Computed values

Task: estimate the PET-OMAD-S+D3(BJ) (machine-learned potential) result for CdHgZn$_2$Te$_4$ [P3m1].
Answer: formation energy -0.2 eV per atom

Q: What does PBEsol give for TiZrV$_2$N$_4$ [P3m1]?
A: The formation energy is -1.4 eV per atom.

Task: estimate the HSE06 result for TiNb2Mo3 [Amm2].
Answer: formation energy -0.1 eV per atom

Q: What does PBEsol give for PdAuNiSn [P3m1]?
A: The formation energy is -0.1 eV per atom.

Q: What does SCAN+rVV10 give for In$_4$SiGe$_3$O$_{14}$ [R$\bar{3}$m] (remark: doubtful: it includes the strain energy of another functional's geometry)?
A: The formation energy is -2.1 eV per atom.

Q: What does HSE06 give for NbMo [Imma] (remark: doubtful: it includes the strain energy of another functional's geometry)?
A: The formation energy is -0.1 eV per atom.

Task: estimate the rev-vdW-DF2 result for PbSiC [Cm] (remark: doubtful: it includes the strain energy of another functional's geometry).
Answer: formation energy 0.6 eV per atom

Q: What does r2SCAN+rVV10 give for SrK$_2$S$_2$ [P$\bar{3}$m1]?
A: The formation energy is -1.7 eV per atom.